Formula, Symmetry, System, Theory, Remark, Result
In2AuNa, Cmcm, r2SCAN-optimized geometry with lattice parameters a < c < b, LAK, -, ⟨vF⟩ 8.79 ×10⁵ m/s
Heusler AlHfNi2, -, -, PBEsol + Boltzmann transport with electron-phonon scattering, the same calculation in r2SCAN missed its lab check, "intrinsic (phonon-limited) resistivity ρ at 295 K 35.6 μΩ·cm; phonon-limited electron mean free path at 295 K, calculated as ρλ divided by the phonon-limited resistivity 2.61 nm"